Calculated properties

Task: estimate the rev-vdW-DF2//r2SCAN+rVV10 result for bis(N,N'-diisopropylacetamidinato)manganese adsorbed on α-cristobalite SiO2(101) with 4.9 single silanols per nm² (intact molecule, surface coverage 0.61 nm^-2) (remark: the same calculation in r2SCAN+rVV10 missed its lab check; at best metastable, as a reacted form is lower in r2SCAN+rVV10).
Answer: electronic adsorption energy ΔE_ads, exothermic negative -1.02 eV

Q: What does r2SCAN+rVV10 give for C2H4 adsorbed on Si(100)-(2×1), with one Cl on each dimer atom (coverage 0.85 per nm², intact) (remark: not checked against measurements; at best metastable, as a reacted form is lower in r2SCAN+rVV10)?
A: The electronic adsorption energy ΔE_ads, exothermic negative is -0.17 eV.

Task: estimate the r2SCAN+rVV10 result for MoOCl4 on fluorinated monoclinic HfO2(-111) with 18.3 F/nm² (intact molecule, surface coverage 0.76 nm^-2) (remark: not checked against measurements; the surface is metastable, as it has a lower form).
Answer: electronic adsorption energy ΔE_ads, exothermic negative -0.77 eV